First-principles data

| crystal | space group | system | method | result |
|---|---|---|---|---|
| HfS2 | #166 | P substituting for S, 6c position, (x, y, z) = (0, 0, 0.38) | r2SCAN+rVV10 with HSE06 band edges | emission width at 300 K (electron capture at charge 0) 0.40 eV |
| ordered Mg0.25Cd0.5Zn0.25Te | #82 | Li substituting for Mg | r2SCAN+rVV10 with HSE06 band edges | transition level above valence band (0/-1) 0.10 eV; transition level below conduction band (0/-1) 2.04 eV |
| LiSr4B3N6 | #229 | (2 1 1) slab, top layer a half-occupied layer of N, then a half-occupied layer of Sr2B2, N, a half-occupied layer of N and LiSr2B | r2SCAN | surface energy 1.0 J/m² |
| FeSeS | Pmn21 | (010) surface, ending in Se over Fe, from the bulk band edges | r2SCAN | ionization potential 5.0 eV |